VS₂ (R3̄m) / hybrid DFT (HSE06) / theoretical electronic band gap: 0.43 eV
Cu₃AuGe (Cmcm) / DFT (r2SCAN) / shortest Cu–Ge distance: 2.39 Å / shortest Cu–Au distance: 2.56 Å
GdSI (Pmmn) / r2SCAN+rVV10 shifted to the HSE06 gap / long-wavelength limit of the optical refractive index n_∞: 2.16 / electronic dielectric constant: 4.68 / n at 589 nm: 2.27 / long-wavelength birefringence: 0.092 / optical anisotropy Δn (589 nm): 0.114 / Abbe number: 15
Hf₂Zn₃In₃ (Pmmm) / DFT (r2SCAN) / average QTAIM charge of Hf: 1.24 e / average QTAIM charge of Zn: -0.40 e / average QTAIM charge of In: -0.43 e
Zn8Al (I4/mmm) / DFT (r2SCAN) / ħω_p (intraband, unscreened): 9.36 eV / minimum unscreened plasma energy over polarizations: 6.84 eV / lowest-energy plasmon: 12.63 eV / LSPR quality factor −ε′/ε″ (λ = 633 nm): 0.44 / absorptance averaged over the solar spectrum in the opaque limit: 18 % / light transmittance τ_v of a 10 nm layer: 9 %
Tl₂LaCeSe₄ (P2/m) / r2SCAN+rVV10 / electric field gradient V_zz at La: 3.72 ×10²¹ V/m² / η of the EFG at La: 0.11 / magnitude of the La quadrupole coupling constant: 18.5 MHz / highest zero-field quadrupole resonance frequency of the La nuclei: 3.97 MHz
LaYNi₂ (Amm2) / DFT (r2SCAN) / single-crystal elastic constant C44: 22.8 GPa / single-crystal elastic constant C55: 33.3 GPa / single-crystal elastic constant C66: 20.0 GPa
LiZnF3 (R3c) / DFT (r2SCAN) / mean atomic volume: 10.2 Å^3/atom
Ba8RhIn2 (C2/m) / DFT (r2SCAN) / incompressibility: 10 GPa
K₂RhBr₅ (Cmcm) / r2SCAN+rVV10 / hole eff. mass (a direction): 3.1 m_e / hole effective mass along b: 4.6 m_e / m*_h,∥c: 5.8 m_e
Sr₂PtSbN (P4/mmm) / r2SCAN+rVV10 / formation energy: -0.92 eV per atom
Mn5Rh6Ga (Immm) / DFT (r2SCAN) / magnetic moment per atom: 0.00 μB per atom
siliceous ferrierite (SiO₂) (Immm) / r2SCAN shifted to the HSE06 gap / direct absorption onset at α = 1 μm⁻¹: 9.19 eV / theoretical E_onset − E_g: 1.71 eV / direct absorption onset at α = 10 μm⁻¹: 9.50 eV / α_direct at λ = 589 nm: 0.00 per μm / maximum theoretical PV efficiency for a 0.5-micrometer-thick absorber (direct absorption only): 0.0 %
SrMgRh₄ (F4̄3m) / DFT (r2SCAN) / formation energy: -0.21 eV per atom
ZrNb₃ (Immm) / DFT (r2SCAN) / reflectance at 450 nm: 53 % / reflectance at 550 nm: 54 % / reflectance at 633 nm: 60 % / reflectance at 650 nm: 63 %
CsGd(SO₄)₂ (P3̄) / r2SCAN shifted to the HSE06 gap / long-wavelength limit of the optical refractive index n_∞: 1.52 / electronic dielectric constant: 2.31 / n at 589 nm: 1.53 / long-wavelength birefringence: 0.013 / optical anisotropy Δn (589 nm): 0.013 / Abbe number: 88